Calculated properties

gaseous SeO2F2, name: difluorodioxoselenium by binary-encounter-Bethe (BEB) theory on G0W0 levels//ωB97X-D3(BJ) (remark: not checked against measurements) → total EI cross section (15 eV) 0.162 Å², total EI cross section (20 eV) 1.23 Å², total EI cross section (30 eV) 3.66 Å², total EI cross section (50 eV) 6.33 Å², total EI cross section (70 eV) 7.42 Å², total EI cross section (100 eV) 7.86 Å²